Simulation summary

Calculations on a (11$\bar{2}$0)-oriented Al1 Ga1 O3 surface [No. 161] (7.3 Å thick) with PBE+D3(BJ) (remark: doubtful: it includes the strain energy of another functional's geometry) yield a surface energy σ of 1.97 J/m².

Calculations on chalcopyrite LiInSe2 [I-42d] with PET-OMAD-S (machine-learned potential) yield a formation enthalpy of -0.84 eV/atom.

With PBE+D3(BJ), we obtain for Ga1 Se1 Te1 Tl1 [No. 187] an a-axis lattice constant of 4.129 Å and a length of lattice vector c of 16.74 Å.

Calculations on Ge3 Sn1 [No. 156] with PBE yield a near-Fermi-level density of states (DOS, window half-width ≈ 0.2 eV) of 0.080 states/eV per atom.

Calculations on a (100)-oriented Ge1 Sn1 W1 surface [No. 12] (13.0 Å thick) with PBEsol yield a mean nearest-neighbor separation of 2.727 Å, a film thickness (nucleus to nucleus) of 12.20 Å and a minimum interatomic distance of 2.619 Å.

Calculations on Hf at the Ti position (Hf$_\text{Ti}$) in N2 Ti1 Zr1 [No. 166] (12.5% Hf substitution) with PBE yield a near-Fermi-level density of states (DOS, window half-width ≈ 0.4 eV) of 0.378 states/eV per atom.

With PBE, we obtain for the (10-10) surface of Hf2ZrCN2 [P-3m1] (8.4 Å film) a WF of 3.82 eV.

Calculations on a sheet of Mo3Se4S2 with PET-OMat-S (machine-learned potential) yield a formation enthalpy of -0.76 eV/atom.

With PBE, we obtain for a (001)-oriented C1 W1 surface [No. 63] (5.9 Å thick) a near-Fermi-level density of states (DOS, window half-width ≈ 0.2 eV) of 0.501 states/eV per atom.

Calculations on CsRbSe3 [Cmc21] with MACE-MPA-0 (machine-learned potential) yield a formation enthalpy of -0.83 eV/atom.

With vdW-DF-C09, we obtain for the (11-20) surface of CoAgCu2 [P-6m2] (7.8 Å film) (remark: doubtful: it includes the strain energy of another functional's geometry) a surface energy σ of 1.89 J/m².

With HSE06, we obtain for a sheet of HfPt3S3Se5 a theoretical band gap E$_{g}$ of 1.25 eV.

Calculations on a neutral Ga vacancy (site 2 of 2) in Ga2AlN3 [P63mc] (36-atom cell, from the pure elements) with LDA (remark: doubtful: it includes the strain energy of another functional's geometry) yield a defect formation energy of 8.11 eV.

With LDA, we obtain for a neutral W monovacancy (V$_\text{W}$) in Al5 W1 [No. 182] (48 atoms per supercell) a near-Fermi-level density of states (DOS, window half-width ≈ 0.4 eV) of 0.234 states/eV per atom.

With LDA, we obtain for a neutral Sn monovacancy (V$_\text{Sn}$) (next to 6 Ca and 3 Cd) in Ca1 Cd1 Sn1 [No. 157] (27 atoms per supercell) a near-Fermi-level density of states (DOS, window half-width ≈ 0.4 eV) of 0.243 states/eV per atom.

Calculations on a two-dimensional structure of S1 Se3 W2 [No. 8] (2-layer-thick film) with PBE+D3(BJ) (remark: doubtful) yield an ionization energy of 4.68 eV.

Calculations on a neutral C interstitial defect (C$_\text{i}$) in CsCl-type IrGa [No. 221] (supercell size: 32 atoms, chemical potential limit: Ir-rich) with PBE (remark: doubtful: it includes the strain energy of another functional's geometry) yield a defect formation energy of 5.13 eV.

With r2SCAN+D3(BJ), we obtain for a two-dimensional structure of beta-GaS (1L nanosheet) a formation enthalpy of -0.79 eV/atom.

Calculations on a neutral O monovacancy (V$_\text{O}$) (3-fold site) in Hf1 O8 Si2 Sn1 [No. 119] (36-atom supercell, elemental reference states) with SevenNet-0+D3(BJ) (machine-learned potential) yield a defect formation energy of 5.63 eV.

Calculations on a (11$\bar{2}$0)-oriented Ge2 S1 Te1 surface [No. 160] (10.0 Å thick) with PBE yield an electron affinity χ of 4.08 eV.

With PBEsol, we obtain for Al3 In2 N9 Sc3 Y1 [No. 157] a directional harmonic mean hole mass ⟨1/m$_{h}$*⟩⁻¹ of 0.773 m₀ and a formation energy referenced to the P3m1 phases of ScInAlN$_{3}$ and ScYAlN$_{3}$ of -14.49 meV atom⁻¹.

Calculations on a (110)-oriented Hf2 Ni1 Ru1 surface [No. 123] (9.1 Å thick) with PBE yield a surface energy σ of 1.78 J/m².

With LDA, we obtain for a two-dimensional structure of Br1 Ga1 S1 [No. 59] (2-layer-thick film) an ionization energy of 6.59 eV.

With PBE, we obtain for Mn at the Fe position (Mn$_\text{Fe}$) in C15 HfFe$_{2}$ [No. 227] (6.25% Mn substitution) an a-axis lattice constant of 6.978 Å, an average distance from the dopant site to its 6 nearest neighbors of 2.474 Å and a ΔV$_{atom}$/V$_{atom}$ of -0.098 %.